| crystal | symmetry | system | method | average lateral strain [%] |
|---|---|---|---|---|
| Nb₂Mo₅ intermetallic | No. 139 | uniaxially strained by +1.6% along [110] | r2SCAN | -0.523 |
| TaCo₆Cu intermetallic | No. 123 | uniaxially strained by +3% along [001] | PBEsol | -1.056 |
| CoPdAu₂In intermetallic | No. 156 | uniaxially strained by -1% along [0001] | r2SCAN | 0.351 |
| Hf₆RhPb₂ intermetallic | No. 189 | uniaxially strained by -1% along [0001] | r2SCAN | 0.324 |
| 1T-NbTe2 | P-3m1 | -0.8% uniaxial strain along [11-20] | r2SCAN+D3(BJ) | 0.216 |
| wurtzite ZnSe | P63mc | -1.5% uniaxial strain along [11-20] | HSE06 | 0.424 |
| famatinite Cu₃SbS₄ | No. 121 | uniaxially strained by +0.5% along [001] | r2SCAN | -0.188 |
| Ti₂Ni₄ZnAl intermetallic | No. 164 | uniaxially strained by -1.2% along [11̄00] | r2SCAN | 0.399 |
| CdHgZn₂S₄ (cadmium mercury zinc sulfide) | No. 121 | uniaxially strained by +1% along [001] | HSE06 | -0.385 |
| Zr₂Ta₃Cr intermetallic | No. 166 | uniaxially strained by +1.2% along [11̄00] | r2SCAN | -0.400 |
| Hf₂CoCu₃Al₂ intermetallic | No. 156 | uniaxially strained by -1.6% along [112̄0] | r2SCAN | 0.461 |
| YPt₂B₂C | No. 139 | uniaxially strained by -2% along [001] | r2SCAN | 0.583 |
| La₂YScO₆ (lanthanum yttrium scandium oxide) | No. 187 | uniaxially strained by -1% along [0001] | HSE06 | 0.193 |
| SnPtS₄ (tin platinum sulfide) | No. 115 | uniaxially strained by +3% along [001] | HSE06 | -0.793 |
| zircon-type ScVO4 | I41/amd | -1.2% uniaxial strain along [001] | HSE06 | 0.382 |
| Hg₂Mg₃SSe₄ | No. 160 | uniaxially strained by +1.6% along [0001] | HSE06 | -0.433 |
| WMo2S2Te4 | P3m1 | -1% uniaxial strain along [11-20] | r2SCAN+D3(BJ) | 0.185 |
| MoFeIr₂ intermetallic | No. 123 | uniaxially strained by -1.2% along [001] | r2SCAN | 0.354 |
| Np₂Te₅ (neptunium telluride) | No. 137 | uniaxially strained by +1% along [110] | PBEsol | -0.365 |
| SrIrGe₃ (strontium iridium germanide) | No. 107 | uniaxially strained by +1.5% along [110] | r2SCAN | -0.442 |
| Ca3YPt4 | I4/mmm | -1.5% uniaxial strain along [001] | r2SCAN | 0.498 |
| ScRhGe (scandium rhodium germanide) | No. 189 | uniaxially strained by -0.8% along [112̄0] | r2SCAN | 0.244 |
| AgAlGeS₄ | No. 82 | uniaxially strained by -2% along [001] | PBEsol | 0.944 |
| beta-InSe | P63/mmc | +2% uniaxial strain along [0001] | r2SCAN+D3(BJ) | -0.199 |
| Hf₄TiSe₅Te₅ | No. 156 | uniaxially strained by +0.75% along [11̄00] | r2SCAN+rVV10 | -0.091 |
| TaNb₂Co₈Al intermetallic | No. 160 | uniaxially strained by -0.5% along [0001] | PBEsol | 0.137 |
| Mo₂Ru₃ intermetallic | No. 156 | uniaxially strained by +1.5% along [0001] | r2SCAN | -0.366 |
| PdIn₅ intermetallic | No. 123 | uniaxially strained by -1.5% along [110] | r2SCAN | 0.564 |
| Sc₃Ti₅N₈ (scandium titanium nitride) | No. 166 | uniaxially strained by -1% along [11̄00] | r2SCAN | 0.213 |
| Be₃CdHg₃S₇ (beryllium cadmium mercury sulfide) | No. 160 | uniaxially strained by +0.5% along [0001] | r2SCAN | -0.190 |
| MgHg₂ZnTe₄ (magnesium mercury zinc telluride) | No. 115 | uniaxially strained by +1% along [001] | HSE06 | -0.377 |
| PdNiInSn intermetallic | No. 99 | uniaxially strained by -2.4% along [001] | r2SCAN | 0.991 |